DFT results

Q: What does GGA-PBEsol give for a Bi$_{\mathrm{Mg}}$ center in Zn$_{2}$MgSe$_{2}$Te [Imm2, #44] (site fraction 1/5) (remark: doubtful)?
A: The theoretical width of the largest electronic gap close to E$_{F}$ is 0.862 eV.

Task: estimate the r²SCAN result for a nanosheet of AmOBr.
Answer: maximum local spin moment 6.014 Bohr magnetons

Task: estimate the AK13 result for vanadium on the W site in AlWO$_{4}$ [C2/m, #12] (site fraction 1/6).
Answer: theoretical width of the largest electronic gap close to E$_{F}$ 1.192 eV and theoretical gap between the highest occupied and lowest unoccupied levels 1.192 eV

Task: estimate the r²SCAN result for a neutral Sn-on-Te antisite (next to 2 Re and 1 Sn) in Re3SnS4Te4 [R3m] (24-atom cell).
Answer: average outward relaxation of the first-neighbor shell around the defect 0.018 Å and displacement d$_{max}$ of the most displaced host atom 0.221 Å